Simulation summary

r2SCAN ΔSCF on r2SCAN+rVV10 geometries run on Ge(100)(2×1) with 0.5 ML SH and 0.5 ML H paired on each dimer, with SH confined to one side of the row, Mo atom (in ClMoO2; bonded to 2 O and Cl, and to S of the surface) of the adsorbed product of the step S-H* + MoO2Cl2 → S-MoO2Cl* + HCl, adsorbed at a surface density of 0.78 × 10¹⁴ per cm² (remark: not checked against measurements; the product may have lower forms; less sure for a transition metal in a compound) finished: initial-state Mo 3d5/2 binding-energy shift vs. Mo bound to 2 O and 2 Cl in MoO2Cl2(g) = -0.73 eV
r2SCAN ΔSCF on r2SCAN+rVV10 geometries run on GaN(0001), with OH on three in four of the top Ga atoms and H2O on the rest, Mo atom (in F6Mo; bonded to 6 F, and to O of the surface) of reacted MoF6 (turned into F6MoO (with O from the slab, on Ga)), coverage 0.95 per nm² (remark: not checked against measurements; the slab has an unscreened polarization field; the surface is metastable, as it has a lower form; other products may be lower; less sure for a transition metal in a compound) finished: ΔBE_initial(Mo 3d5/2) vs. Mo bonded to 6 F in MoF6(g) = -2.41 eV
r2SCAN ΔSCF on r2SCAN+rVV10 geometries run on aminated monoclinic HfO2(001) slab with 3.8 NH2 and 3.8 OH per nm², both in bridge sites, Mo atom (in F5Mo; bonded to 5 F, and to O of the surface) of reacted MoF6 (split into F5Mo (on O) and F (on Hf)), adsorbed at a surface density of 0.95 × 10¹⁴ per cm² (remark: not checked against measurements; the surface is metastable, as it has a lower form; other products may be lower; less sure for a transition metal in a compound) finished: ΔBE_initial(Mo 3d5/2) vs. Mo bonded to 6 F in MoF6(g) = -2.93 eV